We ran PBE on PdNiAu2Sn4 [P-3m1, No. 164] and found that its DOS near EF (about ±0.2 eV) is 0.436 states/eV per atom.

When NiSb [P6_3/mmc, No. 194] (starting from the wurtzite structure) is calculated with LDA, the DOS near EF (about ±0.2 eV) is 0.665 states/eV per atom and the energy per atom referenced to the P63/mmc structure is 374.3 meV per atom.

When Ni2NCl [P-4m2, No. 115] is calculated with PBEsol (remark: doubtful), the DOS near EF (about ±0.2 eV) is 0.498 states/eV per atom.

When PdPtSe2 [R3m] is calculated with PBEsol, the DOS near EF (about ±0.2 eV) is 0.552 states/eV per atom and the mean Fermi velocity ⟨vF⟩ is 6.350 10⁵ m/s.

We ran PBE on NbRuCoAl [P4mm, No. 99] and found that its DOS near EF (about ±0.2 eV) is 0.735 states/eV per atom and its mean Fermi velocity ⟨vF⟩ is 2.827 10⁵ m/s.

When MnSnBi [Fmmm, No. 69] is calculated with WC, the DOS near EF (about ±0.2 eV) is 0.624 states/eV per atom, the spin polarization near the Fermi level is -19.86 % and the largest single-site spin moment (m_max) is 3.220 μ_B.

When CaMnFeP2 [I-4m2, No. 119] is calculated with r2SCAN, the DOS near EF (about ±0.2 eV) is 0.799 states/eV per atom.

We ran LDA on PdAs2S6 [C2/m] (on the lattice of PdSb2S6) and found that its DOS near EF (about ±0.2 eV) is 0.399 states/eV per atom.

When InB3N2P2 [P3m1, No. 156] is calculated with PBE+D3(BJ), the DOS near EF (about ±0.2 eV) is 0.288 states/eV per atom.

When Sc2Ru3Ni3C2 [P-4m2, No. 115] ((001) plane strained biaxially by +2%, remaining dimensions unchanged) is calculated with PBE, the DOS near EF (about ±0.2 eV) is 0.678 states/eV per atom, the energy relative to the unstrained structure is 14.62 meV per atom and the mean in-plane normal stress in the tension-positive convention is 8.799 GPa.

When BaHfZn2 [P4/mmm] is calculated with PBE, the DOS near EF (about ±0.2 eV) is 0.627 states/eV per atom and the mean Fermi velocity ⟨vF⟩ is 4.122 10⁵ m/s.

When AlB3N2P2 [P3m1, No. 156] (-1.2% equibiaxial strain in (0001)) is calculated with GFN1-xTB (tight binding), the DOS near EF (about ±0.2 eV) is 0.168 states/eV per atom, the energy relative to the unstrained structure is 6.203 meV per atom and the mean in-plane normal stress in the tension-positive convention is -7.684 GPa.

When cubic LuH2 is calculated with WC, the DOS near EF (about ±0.2 eV) is 0.193 states/eV per atom and the mean Fermi velocity ⟨vF⟩ is 7.164 10⁵ m/s.

We ran PBE on Ga4Sb3Bi [P-43m, No. 215] (+2.4% equibiaxial strain in (001)) and found that its DOS near EF (about ±0.2 eV) is 0.034 states/eV per atom, its energy relative to the unstrained structure is 7.063 meV per atom and its mean in-plane normal stress in the tension-positive convention is 1.542 GPa.

When Zr2PtNiSi4 [Pm, No. 6] (+1% equibiaxial strain in (001)) is calculated with PBE, the DOS near EF (about ±0.2 eV) is 0.307 states/eV per atom, the energy relative to the unstrained structure is 2.063 meV per atom and the mean in-plane normal stress in the tension-positive convention is 2.151 GPa.

We ran r2SCAN on Hf5Nb3 [Pm] and found that its DOS near EF (about ±0.2 eV) is 1.008 states/eV per atom.